Simulation summary

At the r²SCAN level, intermetallic YPd9Bi2 (space group P4/mmm) shows a resistivity times mean free path along worst axis of 46.0 ×10⁻¹⁶ Ω m².
According to r²SCAN, MnRh12Pt3 (space group P4/mmm) has a resistivity times mean free path along worst axis of 8.64 ×10⁻¹⁶ Ω m² and a spin polarisation of current of 19 %.